Q: What does r2SCAN+rVV10 give for Fm-3m Cu(110) on Cmcm Sr2Ta2O7(010) (remark: this method failed a lab check: work of separation)?
A: The W_sep is 0.706 J m⁻².